First-principles data

Within r2SCAN+U, PbNi(SeO3)2 [Pnma] is found to have a mean Bader basin volume (Pb) of 21.2 Å³, a mean Bader basin volume (Ni) of 8.9 Å³, a mean Bader basin volume (Se) of 14.7 Å³ and a mean Bader basin volume (O) of 13.0 Å³.